NiAsP$_4$ in Pna2$_1$, #33 | PBE | unit-cell parameter a: 9.926 angstrom | lattice constant b: 6.091 angstrom | cell length c: 6.789 angstrom
Mg4STe3 in P-4m2, +1.5% biaxial strain in the (001) plane | PBE | unit-cell parameter a: 4.546 angstrom | cell length c: 12.14 angstrom | density: 3.389 g/cm3 | average nearest-neighbor distance ⟨d$_{NN}$⟩: 2.706 angstrom | minimum distance from S to its nearest neighbors: 2.544 angstrom | distance from sulfur to the furthest atom in its first coordination sphere: 2.544 angstrom
CdZn3S4 in P3m1, +2% biaxial strain in the (0001) plane | PBEsol | unit-cell parameter a: 3.931 angstrom | cell length c: 12.56 angstrom | density: 4.313 g/cm3 | average nearest-neighbor distance ⟨d$_{NN}$⟩: 2.349 angstrom | minimum distance from Cd to its nearest neighbors: 2.476 angstrom | distance from cadmium to the furthest atom in its first coordination sphere: 2.511 angstrom
GeBiSbTe4, sheet | PBEsol | unit-cell parameter a: 4.227 angstrom | average nearest-neighbor distance ⟨d$_{NN}$⟩: 2.971 angstrom | thickness d from the bottommost to the topmost atom: 11.04 angstrom | minimum distance from Ge to its nearest neighbors: 2.808 angstrom | distance from germanium to the furthest atom in its first coordination sphere: 2.808 angstrom